First-principles data

Within r²SCAN+rVV10, a free-standing (-111) film of 6 cation layers cut from monoclinic (P21/c) ZrO2 (bare, doped with 2 Ga for Zr and 1 O vacancy per 44 Å² cell, dopants in the second cation layer) (remark: this method missed its lab check) is found to have a Ga segregation energy relative to the film center, negative when favorable of -0.302 eV per Ga.